{"compound": "Hg4STe3", "space_group": "R3m", "method": "Stillinger-Weber (force field)", "mean atomic volume [Å3/atom]": 31.3}